Calculated properties

Co2La in #191 / optPBE-vdW / density of states within about 0.4 eV of the Fermi level: 1.090 states/eV per atom / spin polarisation near the Fermi level: -47.96 % / largest spin moment on one atom: 0.739 μB
Ni5Pd4Fe2Mn in #123, substitutional platinum on the nickel site (Pt_Ni) (next to 4 Mn and 8 Ni), 20% Pt / DFT (PBEsol) / density of states within about 0.4 eV of the Fermi level: 0.830 states/eV per atom / spin polarisation near the Fermi level: -33.66 % / net spin moment of the cell: 14.01 μB / largest spin moment on one atom: 3.451 μB
Al2W2MoTa3 in #107 / r2SCAN meta-GGA / density of states within about 0.4 eV of the Fermi level: 0.655 states/eV per atom / shear modulus (Hill average): 82.80 GPa / Young's modulus (Hill average): 219.8 GPa / energy of mixing from Ta2WAl and Mo2WAl in the P4/mmm structure: 18.39 meV/atom / Poisson's ratio (Hill average): 0.327 / longitudinal speed of sound in a polycrystal: 4.910 km/s
In2CuAu3Sn3 in P3m1, Zn substituting for In (4-fold site), 1 in 8 / r2SCAN meta-GGA / density of states within about 0.4 eV of the Fermi level: 0.337 states/eV per atom
BiSc4AsSe2 in #10, neutral arsenic vacancy (V_As), 32-atom cell / mBEEF / density of states within about 0.4 eV of the Fermi level: 0.501 states/eV per atom
CoTiSi in #189, substitutional vanadium on the titanium site, 1 in 9 / HSE06 hybrid DFT / density of states within about 0.4 eV of the Fermi level: 0.311 states/eV per atom / spin polarisation near the Fermi level: -1.58 % / net spin moment of the cell: 10.66 μB / largest spin moment on one atom: 1.600 μB
Hf3Pt4Si4 in C2/m, As substituting for Si (next to 3 Hf and 6 Pt), 1 in 12 / DFT (PBEsol) / density of states within about 0.4 eV of the Fermi level: 0.335 states/eV per atom
W4NbS5Se5 in #8 / rev-vdW-DF2 / density of states within about 0.4 eV of the Fermi level: 0.260 states/eV per atom